Calculated properties

compound; symmetry; case; functional; remark; result
MoFeP; Pnma; -; PBEsol; -; density of states N(E) averaged over approximately E_F ± 0.4 eV 0.815 states/eV per atom
cubic iridium oxide (IrO2); Pa-3, #205; -; r²SCAN; -; density of states N(E) averaged over approximately E_F ± 0.4 eV 0.614 states/eV per atom
orthorhombic cobalt germanide (Co2Ge); Pnma, #62; As incorporated on the Ge sublattice (As(Ge)), 12.5% As doping; PBEsol; -; "density of states N(E) averaged over approximately E_F ± 0.4 eV 1.044 states/eV per atom; DOS spin polarization near E_F -14.73 %; total spin moment m_s of the cell 5.479 μB; highest spin magnetic moment among all atomic sites 0.511 μB"
AuBe5-type Ni5Zr; F-43m, #216; -; PBE; doubtful; "density of states N(E) averaged over approximately E_F ± 0.4 eV 1.135 states/eV per atom; DOS spin polarization near E_F -19.47 %"
face-centered cubic Al; -; -; optB86b-vdW; doubtful: the k-mesh, or the interpolation on it, may be too coarse; density of states N(E) averaged over approximately E_F ± 0.4 eV 0.417 states/eV per atom
AlZr2C MAX phase; P63/mmc, #194; neutral interstitial Al (Al(i)), 32-atom supercell; LDA; -; density of states N(E) averaged over approximately E_F ± 0.4 eV 0.353 states/eV per atom
rhombohedral titanium carbide (Ti8C5); R-3m, #166; neutral C vacancy (V(C)) (site 1 of 3), 26-atom supercell; PBE; -; density of states N(E) averaged over approximately E_F ± 0.4 eV 0.609 states/eV per atom
hexagonal lanthanum copper silicide (La2CuSi3); P-6m2, #187; Sr incorporated on the La sublattice (Sr(La)), sublattice concentration 1/8; PBEsol; -; density of states N(E) averaged over approximately E_F ± 0.4 eV 0.535 states/eV per atom
rhombohedral ZrHfCN; R3m, #160; Ge incorporated on the C sublattice (Ge(C)), sublattice concentration 1/7; r²SCAN; -; density of states N(E) averaged over approximately E_F ± 0.4 eV 0.238 states/eV per atom
tetragonal intermetallic CoCu2Al3; P4/mmm, #123; neutral Cu vacancy (V(Cu)), 24-atom supercell; PBEsol; -; "density of states N(E) averaged over approximately E_F ± 0.4 eV 0.333 states/eV per atom; DOS spin polarization near E_F -1.14 %; total spin moment m_s of the cell 1.955 μB; highest spin magnetic moment among all atomic sites 0.568 μB"
Nb3WTe6S2; -; sheet; LDA; -; density of states N(E) averaged over approximately E_F ± 0.4 eV 0.599 states/eV per atom
monoclinic intermetallic Pt3Zn3Al2; Pm, #6; neutral Zn vacancy (V(Zn)) (next to 3 Al, 6 Pt and 4 Zn), 32-atom supercell; PBEsol; -; density of states N(E) averaged over approximately E_F ± 0.4 eV 0.311 states/eV per atom